{"formula": "alpha-gallium nitride", "case": "defect pair of a N vacancy and a Mn dopant on a Ga site, charge -1, spin 2, about C1 symmetry, nucleus: Ga with 4 N at 1.92 to 1.96 Å, 5.36 Å from the atom with the most spin", "xc": "DD-PBE0 on HSE06 geometries", "remark": "may be spin-contaminated; the isotropic part lacks core polarization", "isotropic hf interaction constant a of ⁶⁹Ga [MHz]": -14.8, "b(⁶⁹Ga) (axial hf term, A∥ = a + 2b) [MHz]": -0.43}